HfO<sub>2</sub> (amorphous, 6.7 surface OH per nm²), surface Hf atom (bonded to 7 O, and to Si of the adsorbate; 3.3 Å below the adsorbate-free surface's top heavy atom) beside intact adsorbed SiH2, areal coverage of 0.84 per square nanometer
functional: PBEsol ΔSCF on r2SCAN+rVV10 geometries
remark: its lab check passed, but had no case like this; one small patch, and a learned potential made the glass; its calibration, in a metal, may not carry over; at best metastable, as a reacted form is lower; a bond of the surface opens; less sure for a transition metal in a compound
Hf 4f7/2 core ionization energy (relative to the vacuum level of the surface with no adsorbate, calibrated using one experimental peak): 19.68 eV